BaSrAgSbO6 (I-4) by MACE-MPA-0 (machine-learned potential) (remark: doubtful: the cell and its end members may not have kept one structure) -> energy of mixing ΔE_mix (reference states: Ba2AgSbO6 and Sr2AgSbO6, both in space group I4/m) 5.866 meV per atom